{"compound": "orthorhombic CuCoCrO4", "space_group": "Cmcm", "method": "PBE+U", "magnetic moment [μ_B/atom]": 0.57}
{"compound": "cubic MnPtGa", "space_group": "F-43m", "system": "in the MnPtSb lattice", "method": "DFT (r2SCAN)", "magnetic moment [μ_B/atom]": 1.46, "lab value": "unstrained MnPtGa (C1_b half-Heusler, F-43m): saturation moment per atom = 1.06 μB"}